Computed values

Task: estimate the r²SCAN+rVV10 result for cubic SnTe(100) on a tetragonal Ba₂ZrO₄(001) substrate.
Answer: W_sep 0.58 J m⁻², shortest interfacial contact distance 2.06 Å and interface dipole 1.75 eV

Q: What does r²SCAN+rVV10 give for monoclinic ScTaO₄(110) on a cubic CdSe(110) substrate?
A: The W_sep is 0.43 J m⁻², the shortest interfacial contact distance is 2.26 Å and the interface dipole is -0.34 eV.

Task: estimate the r²SCAN+rVV10 result for 4H SiC(0001)A on a trigonal HfS₂(0001) substrate.
Answer: W_sep 1.17 J m⁻², shortest interfacial contact distance 1.73 Å and interface dipole -0.41 eV

Task: estimate the r²SCAN+rVV10 result for orthorhombic GeSe(001) on an orthorhombic YF₃(010) substrate.
Answer: W_sep 0.25 J m⁻², shortest interfacial contact distance 2.80 Å and interface dipole -0.40 eV